Computed values

Al2 C1 Te1 (space group P$\bar{4}$m2, No. 115) by DFT (r2SCAN) -> a-axis lattice constant 3.643 Å, unit cell dimension c 5.664 Å, density 4.276 g/cm3, mean nearest-neighbour (NN) spacing 2.188 Å, average distance from Te to its 4 nearest neighbors 2.652 Å
Cr2 Mo1 N4 V1 (space group P3m1, No. 156), ε$_{biax}$ = +0.8% in the (0001) plane by DFT (r2SCAN) -> a-axis lattice constant 2.782 Å, unit cell dimension c 10.49 Å, density 7.250 g/cm3, mean nearest-neighbour (NN) spacing 2.062 Å, minimum first-shell distance around N 2.035 Å, d$_{max}$ from N to its first coordination shell 2.130 Å